DFT results

We ran DFT-r2SCAN on a Zn atom (bonded to 4 O; 3.90 Å from the defect) at an O vacancy (charge 0; the missing O was bonded to 1 In, 1 Ga and 2 Zn; nearest metals In at 1.5 Å, Ga at 1.8 Å, Zn at 2.2 Å, Zn at 2.7 Å and Ga at 3.5 Å) in a-InGaZnO4 cooled at a rate of 3 × 10¹² K/s (remark: such values missed their lab check; a learned potential made the glass; includes a lasting rearrangement of the glass) and found that its electric quadrupole interaction constant C_Q(⁶⁷Zn) is 21.4 MHz and its quadrupolar asymmetry is 0.86.

We ran r2SCAN+rVV10 on the reaction O-H* + Hf(NMe2)4 → O-Hf(NMe2)3* + HNMe2 (Hf(NMe2)4 = tetrakis(dimethylamido)hafnium) at a full inhibitor layer of trimethoxy(propyl)silane (bound by Si(nPr)(OMe)3 + H* → SiC5H13O2* + CH4O; 1.8 per nm²) on O-covered TiN(111) (1 ML O in the sites the next N layer would occupy), 1/3 of the O carrying H (simulation cell cross-section 1.62 nm²) (remark: not checked against measurements; an unconfirmed saddle) and found that its ETS − E(separated reactants) is 1.52 eV and its reaction barrier from the adsorbed state is 2.51 eV.

We ran LAK on r2SCAN geometries on an In atom (bonded to 6 O; 3.88 Å from the defect) at interstitial H (charge -1; as a hydroxyl; nearest metals In at 2.6 Å, In at 2.8 Å, In at 2.8 Å, In at 2.9 Å and Ga at 3.0 Å) in amorphous indium-gallium oxide (3:1 In:Ga) (remark: such values missed their lab check, which had only other elements; a learned potential made the glass; the structure isn't a minimum in HSE06; it may ionize in a larger cell; metals trap two of the electrons, and in HSE06 such forms are almost never as stable as charge +1; includes a lasting rearrangement of the glass; the sign means little, as η is near 1) and found that its ¹¹⁵In quadrupolar coupling constant C_Q is -112 MHz.

When an interstitial fluorine atom in beta-Ga2O3 (C2/m) (defect charge of -1) is calculated with DFT-r2SCAN, the fluorine–oxygen separation for the 4th to 5th closest neighbouring oxygen atoms is 2.43 Å, the F–O stretching force constant for the 4th to 5th nearest O atoms is 4.7 eV/Å², the interatomic distance r(F–O) to the 6th closest O atom is 2.46 Å and the bond-stretching force constant k between F and its 6th closest O atom is 4.6 eV/Å².

When MoOBr2* dissociation to MoBr2* and O* on the Mo/N termination of β-Mo2N(001) is calculated with r2SCAN+rVV10//rev-vdW-DF2 (remark: this method puts whole depositions too far uphill), the ΔEr (each adsorbed species calculated separately) is 0.21 eV.

When m-phase HfO2 (P21/c) with a titanium content of 6.25% of all cations (in-plane lattice fixed to the polar phase's (001) plane at +2% biaxial strain, most stable orientation of this phase, one Hf30Ti2O64 special quasirandom structure) is calculated with DFT-PBEsol (remark: not checked against measurements), the average low-frequency dielectric constant at constant strain is 19.4, the strain-clamped static permittivity along the film normal, with both the long axis and the twofold axis in the plane of the film is 22.6, the mean optical dielectric constant is 5.07, the lowest principal static κ at fixed strain is 15.9, the intermediate principal low-frequency dielectric constant at constant strain, ionic plus electronic is 19.5 and the largest principal low-frequency dielectric constant, clamped (fixed strain) is 22.7.

We ran r2SCAN+rVV10 on a shorted capacitor of tetragonal (P4mm) PbTiO3 (001) between Pt(001) electrodes (13 cation planes thick, ending in TiO2, fcc Pt strained to fit the film, abrupt single-domain model, planes counted from the interface that the polarization points away from) (remark: not checked against measurements) and found that its PDOS of cation plane 1 at the Fermi level is 0.057 per eV per cation, its PDOS of cation plane 2 at the Fermi level is 0.0047 per eV per cation, its PDOS of cation plane 3 at the Fermi level is 0.0022 per eV per cation, its PDOS of cation plane 4 at the Fermi level is 9.7e-05 per eV per cation, its PDOS of cation plane 5 at the Fermi level is 6.1e-05 per eV per cation and its PDOS of cation plane 6 at the Fermi level is 3.8e-06 per eV per cation.

When the band of the bend of CH bonded to two C (mixed with the bend of CH bonded to two C and Cu; the 6th highest in wavenumber of 8 such; one mode per cell) at the reacting site after the step aniline → NHPh* + H* (aniline dissociates at a bond to H) on Cu(111) (clean) (supercell cross-section 0.9 nm²) is calculated with r2SCAN+rVV10 (remark: the product may have lower forms), the contribution of the assigned motion to the band is 65 %.

When a chromium substitutional on zinc in wurtzite ZnO (P63mc) (chemical potentials referenced to the elemental phases) is calculated with DFT-HSE06 (remark: a hybrid suits this metal reservoir poorly; not checked against measurements), the defect formation energy E^f for a mid-gap Fermi level is -1.32 eV, the lowest-formation-energy charge state at midgap is 2 e, the E_f(q = +2, EF = E_VBM) is -3.87 eV and the E_f(q = +1, EF = E_VBM) is -2.37 eV.

When one Mo atom on suspended graphene with a V2 defect whose 4 dangling-bond atoms are exchanged alternately for N and O is calculated with HSE06+rVV10 on r2SCAN+rVV10 geometries (remark: the same calculation in r2SCAN+rVV10 missed its lab check; a lower state that displaces an atom of the sheet isn't counted), the binding energy at the most stable site, relative to the free atom (positive = bound) is 3.81 eV and the energy of the most strongly bound site measured from the adatom state on the pristine sheet is -3.55 eV.

When the gas-phase reaction TiF3 → TiF2 + F is calculated with a collision-limit estimate on PBE0-D3(BJ) (remark: not checked against measurements), the upper limit of log10 k∞ (k∞ in s⁻¹) at 200 °C is -49.2, the upper limit of log10 k∞ (k∞ in s⁻¹) at 300 °C is -37.7 and the upper limit of log10 k∞ (k∞ in s⁻¹) at 400 °C is -29.5.

When the etch step Cl2(g) → Cl (on 1 Al) + Cl (on 1 O) (Cl2 breaking its Cl-Cl bond) on clean α-Al2O3(0001) surface (1.37 nm^2 surface supercell) is calculated with HSE06-D3(BJ)//r2SCAN+rVV10 (remark: not checked against measurements), the energy barrier from the adsorbed state is 0.40 eV, the transition-state energy vs. reactants at infinite separation is -0.16 eV and the barrier height for the reverse reaction is 0.81 eV.

When an O atom (bonded to 2 In, 1 Ga and 1 Zn; 3.02 Å from the defect) at an O vacancy (charge 0; the missing O was bonded to 1 In, 2 Ga and 1 Zn; nearest metals Ga at 1.5 Å, In at 1.9 Å, Zn at 2.0 Å, Ga at 2.4 Å and In at 3.2 Å) in amorphous In-Ga-Zn oxide (In:Ga:Zn = 2:1:3) is calculated with DFT-r2SCAN (remark: such values missed their lab check; a learned potential made the glass), the ¹⁷O quadrupolar coupling constant C_Q is 2.75 MHz and the quadrupolar asymmetry is 0.72.

We ran DFT-PBEsol on the band of the rock of GeH3 bonded to Ge (4 modes per cell) at the reacting site after the step Ge2H6(g) → GeH3* + GeH3* (at neighbouring atoms of two dimers in one row (bare Ge and bare Ge)) on otherwise H-covered Si(001)-2×1 (2.4 nm² cell) (remark: not checked against measurements; the product may have lower forms; rough, from few k-points) and found that its infrared intensity per cell, sum of the two in-plane polarizations is 11 km/mol.

When CO adsorbed on chlorinated rutile TiO2(110), with 2.6 terminal Cl and 2.6 bridging Cl per nm² (coverage 0.87 per nm², intact) is calculated with r2SCAN+rVV10 (remark: not checked against measurements; depends on the slab's thickness), the adsorption energy (negative if bound) is -0.62 eV.

When the 180° domain wall on (100) in polar orthorhombic (Pca21) Hf0.75Zr0.25O2 (with the tetragonal pattern reversed and the polar layers in register, cations ordered with one Zr in each 12-atom cell) is calculated with HSE06 on r2SCAN+rVV10 geometries (remark: not checked against measurements), the theoretical VBM–CBM gap (of a single domain, on the supercell's k-mesh) is 5.82 eV, the theoretical VBM–CBM gap (with the walls, on the supercell's k-mesh) is 5.64 eV, the valence band maximum relative to that of a single domain is 0.17 eV and the CBM relative to the single-domain CBM is -0.01 eV.